Al3MoTi2 (100) [Cmmm, orthorhombic] (4.1-Å-thick slab) was studied in HSE12, where its calculated bandgap energy equals 0.00 eV.
Within HISS, the (100) surface of TlHBr2 [I4/mcm] (3.7 Å film) is found to have a calculated bandgap energy of 4.29 eV.
Within r2SCAN, the (10-10) surface of Sc2ZrO [P63/mmc] (10.9 Å film) is found to have a calculated bandgap energy of 0.00 eV.
Within LDA, the (11-20) surface of VMoMnFeAl [R3m] (4.1 Å film) is found to have a calculated bandgap energy of 0.00 eV.
BiMgCa (100) [I4/mmm, tetragonal] (6.8-Å-thick slab) was studied in PBEsol, where its calculated bandgap energy equals 0.00 eV.
ordered Tl2CSe2.5S0.5 [P1, triclinic] was studied in revPBE0, where its calculated bandgap energy equals 2.80 eV.
Within HSE06, Ba2Ir2S3O [Pm] is found to have a calculated bandgap energy of 0.00 eV.
Within PBEsol, the (11-20) surface of NiAl6 [R-3] (11.0 Å film) is found to have a calculated bandgap energy of 0.00 eV.
Within HSE06, PdY2Ge2 [P4/mbm, tetragonal] is found to have a calculated bandgap energy of 0.00 eV.
HgSr2AsSb (100) [Cmc2_1, orthorhombic] (4.6-Å-thick slab) was studied in HSE06, where its calculated bandgap energy equals 0.68 eV.
Within HISS, AlCuCoRu (110) [F-43m, cubic] (6.1-Å-thick slab) is found to have a calculated bandgap energy of 0.00 eV.
Within optB88-vdW, Li4CaAs2 [C2/m, monoclinic] is found to have a calculated bandgap energy of 1.02 eV.
In2AsPS2 [Pm] was studied in HSE06, where its calculated bandgap energy equals 0.00 eV.
Within MS-PBEl, a (101) slab of Cu4Ni2Y (~8 Å thick, indexed on the ordered crystal's axes, outermost Cu replaced by Ag) is found to have a calculated bandgap energy of 0.00 eV.
Within r2SCAN+SOC, HgCaO2 [R-3m, rhombohedral] is found to have a calculated bandgap energy of 2.88 eV.
PtRuO4 (010) [P2_1/c, monoclinic] (9.0-Å-thick slab) was studied in PBEsol, where its calculated bandgap energy equals 0.00 eV.
Within PBEsol, Sn6CuAu3Pd2 [C2/m, monoclinic] is found to have a calculated bandgap energy of 0.00 eV.
SnSrRb2Te4 (001) [I-42m, tetragonal] (19.9-Å-thick slab) was studied in BLYP, where its calculated bandgap energy equals 1.01 eV.
Within HSE06, ordered Mg0.5Zn0.5Se (100) [Pna2_1, orthorhombic] (10.6-Å-thick slab) is found to have a calculated bandgap energy of 3.18 eV.
Within r2SCAN, ordered AlAs0.8Sb0.2 [Imm2, orthorhombic] is found to have a calculated bandgap energy of 1.21 eV.
Within v2-sregTM, MoV (110) [Fd-3m, cubic] (12.9-Å-thick slab) is found to have a calculated bandgap energy of 0.00 eV.
Within HSE06, the (100) surface of Cs2TlVSe4 [I-42m] (12.7 Å film) is found to have a calculated bandgap energy of 2.22 eV.
Within r2SCAN+D3(BJ)-ATM, ordered Hf0.5Zr0.5Cu3 (11-20) [R-3, rhombohedral] (11.1-Å-thick slab) is found to have a calculated bandgap energy of 0.00 eV.
Within PBEsol, Cu2CaGeS4 [I-42m, tetragonal] is found to have a calculated bandgap energy of 1.18 eV.